{"formula": "ZrPbO4", "sg": "I-4m2", "xc": "r2SCAN meta-GGA", "volume [Å³ per atom]": 15}
{"formula": "Sc2TiN2", "sg": "Immm", "case": "on the lattice of Sc2ZrN2", "xc": "PBEsol+DMFT", "largest lasting moment of a d shell in the paramagnet [μB]": 0.236, "largest instantaneous moment of a d shell [μB]": 1.503, "mass enhancement of the quasiparticles": 1.185}
{"formula": "SrCO3", "sg": "P2_1/m, #11", "xc": "B3PW91", "computed band gap [eV]": 6.8}
{"formula": "Nb2AgC (niobium silver carbide)", "sg": "P6_3/mmc, #194", "xc": "TPSS", "density of states within about 0.2 eV of the Fermi level [states/eV per atom]": 0.571}
{"formula": "Al5BN6", "sg": "P31m", "case": "+1% uniaxial strain along [0001]", "xc": "r2SCAN meta-GGA", "remark": "without LO-TO splitting", "highest zone-center phonon frequency [cm⁻¹]": 817}
{"formula": "SiC", "sg": "P4_2/mnm, #136", "case": "uniaxial strain ∥ [100]: -3%", "xc": "evGW@r2SCAN", "computed smallest direct gap [eV]": 3.797, "observed": "unstrained SiC (3C, F-43m): smallest direct gap = 6.0 eV (298 K)"}
{"formula": "ScAgTe2 (scandium silver telluride)", "sg": "P-42_1m, #113", "xc": "r2SCAN meta-GGA", "bulk modulus [GPa]": 51}
{"formula": "GaAl3GeSb2Te", "sg": "Cm, #8", "xc": "r2SCAN meta-GGA", "hole mass (harmonic mean over directions) [m_e]": 0.200, "highest zone-centre vibration of the computed cell [cm⁻¹]": 357.3, "energy of mixing from Ga4GeSb2Te and Al4GeSb2Te in the I-42m structure [meV/atom]": 1.450}
{"formula": "Li2SiSe3", "sg": "Cc, #9", "xc": "HSE06 hybrid DFT", "lattice constant a [Å]": 6.841, "lattice constant b [Å]": 12.53, "lattice constant c [Å]": 6.598, "density [g/cm³]": 3.367, "mean distance to the nearest neighbour [Å]": 2.337, "β of the conventional cell [°]": 103.5}
{"formula": "Ca-Li-Zr-In compound CaLiZrIn", "sg": "F-43m, #216", "xc": "HSE12s+SOC", "remark": "without LO-TO splitting", "highest zone-center phonon frequency [cm⁻¹]": 304}
{"formula": "K2LiGaF6 (potassium lithium gallium fluoride)", "sg": "Fm-3m, #225", "xc": "DFT (PBEsol)", "volume [Å³ per atom]": 13}
{"formula": "PtBaTeO6", "sg": "P312, #149", "xc": "r2SCAN+D3(BJ)", "formation energy [eV per atom]": -1.6}
{"formula": "YScCu6", "sg": "P4/mmm", "case": "on the lattice of YScZn6", "xc": "optB88-vdW", "density of states within about 0.2 eV of the Fermi level [states/eV per atom]": 0.617}
{"formula": "B2NP", "sg": "R3m, #160", "xc": "DFT-LDA", "computed band gap [eV]": 0.2}
{"formula": "Mg7HgO8", "sg": "R-3m", "xc": "DFT (PBEsol)", "formation energy [eV per atom]": -2.5}
{"formula": "Sr2MnTeO6", "sg": "Fm-3m", "xc": "r2SCAN meta-GGA", "remark": "not the ground state", "largest spin moment on one atom [μB]": 4.277}